Simulation summary

Q: What does r²SCAN+rVV10 give for SnBr2 [C2/m, #12] (+1.5% strain along [100], no Poisson relaxation)?
A: The mean distance to the nearest neighbour is 2.888 Å, the shortest distance from Sn to its first shell of neighbours is 2.798 Å and the longest distance from Sn to its first shell of neighbours is 3.053 Å.